Formula; Space group; Theory; Result
KRbTe2; P-62m; r2SCAN+rVV10; "average net Bader charge per Rb atom 0.77 e; average net Bader charge per K atom 0.81 e; average net Bader charge per Te atom -0.79 e"
CrCuNa2F7; Pnma; r2SCAN+U; "average net Bader charge per Na atom 0.92 e; average net Bader charge per Cu atom 1.47 e; average net Bader charge per Cr atom 2.06 e; average net Bader charge per F atom -0.77 e"
IrCaBa2; Immm; r2SCAN+rVV10; "average net Bader charge per Ba atom 0.88 e; average net Bader charge per Ca atom 0.66 e; average net Bader charge per Ir atom -2.42 e"
BaGd2O4; Pnma; DFT-r2SCAN; "average net Bader charge per Ba atom 1.51 e; average net Bader charge per Gd atom 2.10 e; average net Bader charge per O atom -1.43 e"
Ru4Ti3Si; R-3m; DFT-r2SCAN; "average net Bader charge per Ti atom 1.48 e; average net Bader charge per Ru atom -1.15 e; average net Bader charge per Si atom 0.17 e"
Ru2Dy3Ge3; Cmcm; DFT-r2SCAN; "average net Bader charge per Dy atom 1.52 e; average net Bader charge per Ru atom -0.99 e; average net Bader charge per Ge atom -0.86 e"
Y5InGe2; I4/mcm; DFT-r2SCAN; "average net Bader charge per Y atom 1.42 e; average net Bader charge per In atom -2.56 e; average net Bader charge per Ge atom -2.19 e"
AuPO4 (gold(III) phosphate); I-4; DFT-r2SCAN; "average net Bader charge per Au atom 1.37 e; average net Bader charge per P atom 3.86 e; average net Bader charge per O atom -1.31 e"
Pt4Pd2Y2B; I4/mmm; DFT-r2SCAN; "average net Bader charge per Y atom 1.84 e; average net Bader charge per Pd atom -0.39 e; average net Bader charge per Pt atom -0.81 e; average net Bader charge per B atom 0.35 e"
Zn3Pt2PdZr3; P-62m; DFT-r2SCAN; "average net Bader charge per Zr atom 1.73 e; average net Bader charge per Pd atom -1.14 e; average net Bader charge per Pt atom -1.95 e; average net Bader charge per Zn atom -0.05 e"
La2Pd3GaSi4; P-4m2; DFT-r2SCAN; "average net Bader charge per La atom 1.55 e; average net Bader charge per Pd atom -1.08 e; average net Bader charge per Ga atom 0.04 e; average net Bader charge per Si atom 0.03 e"
LaPdAg; P-62m; DFT-r2SCAN; "average net Bader charge per La atom 1.50 e; average net Bader charge per Pd atom -1.00 e; average net Bader charge per Ag atom -0.49 e"